Calculated properties

Compound, Symmetry, Functional, Result
O6RhSc3, #148, r²SCAN shifted to the HSE06 gap, refractive index at 589 nm (across c) 2.18; refractive index at 589 nm (along c) 2.17
Ca3Ga3O12Sn2, #230, r2SCAN meta-GGA, log moment slope with log volume 0.09; hydrostatic bulk modulus 129 GPa
C4H8Br4O2Sn, #60, r²SCAN+rVV10, energy of formation -0.47 eV per atom
F6PbSnTl2, #1, r2SCAN meta-GGA, volume 20.1 Å³ per atom
AgF8GaHg2, #12, r2SCAN meta-GGA, nearest neighbours (Ga–F) 1.88 Å; nearest neighbours (Hg–F) 2.20 Å; nearest neighbours (Ag–F) 2.23 Å
PtSbSi, #61, r²SCAN shifted to the HSE06 gap, calculated onset above band gap 0.58 eV; onset of direct absorption at 10 per μm 1.22 eV; direct absorption at 589 nm 45 per μm; efficiency of an ideal solar cell 0.5 μm thick by direct absorption 6.8 %
PdZn2, C2/c, r2SCAN meta-GGA, unscreened plasma energy of free electrons 6.55 eV; least unscreened plasma energy over polarisations 5.09 eV; lowest plasmon 11.68 eV; plasmonic quality −ε1/ε2 at 633 nm 0.47; sunlight absorbed by an opaque piece 33 %; daylight through a 10 nm film 26 %
ScTi2N3, Immm, r2SCAN meta-GGA, colour CIELAB (L*) 63; colour CIELAB (a*) 37; colour CIELAB (b*) 33; colour CIELAB (C*) 49
Al2Ru3Sc, #65, r2SCAN meta-GGA, elastic constant (C11) 293 GPa; elastic constant (C12) 126 GPa; elastic constant (C13) 125 GPa; elastic constant (C22) 311 GPa; elastic constant (C23) 138 GPa; elastic constant (C33) 268 GPa
Nb5Pt3, #65, r2SCAN meta-GGA, interband ε2 (3 eV) 18; interband ε2 (5 eV) 12
Ga7Ni16Zr6, #225, r2SCAN meta-GGA, nearest neighbours (Ni–Ga) 2.37 Å; nearest neighbours (Zr–Ni) 2.80 Å
As2CaIn2O7, #155, HSE06 hybrid DFT, calculated band gap 4.19 eV
Au5PdY6, #65, r2SCAN meta-GGA, unscreened plasma energy of free electrons 5.11 eV; least unscreened plasma energy over polarisations 4.92 eV; lowest plasmon 11.91 eV; plasmonic quality −ε1/ε2 at 633 nm 0.72; sunlight absorbed by an opaque piece 37 %; daylight through a 10 nm film 59 %
YRhBi, Pnma, r2SCAN meta-GGA, "electrons per atom (filled shells, Y 4d) 2.0; band centre from the Fermi level (filled shells, Y 4d) -2.34 eV; electrons per atom (filled shells, Rh 4d) 8.5; band centre from the Fermi level (filled shells, Rh 4d) -2.23 eV; electrons per atom (filled shells, Bi 6s) 1.6; band centre from the Fermi level (filled shells, Bi 6s) -11.63 eV"
PtTa8, #69, r2SCAN meta-GGA, mean Bader charge (Ta) 0.23 e; mean Bader charge (Pt) -1.82 e
Cu3Y4Zn, #47, r2SCAN meta-GGA, resistivity times mean free path along worst axis 18.3 ×10⁻¹⁶ Ω m²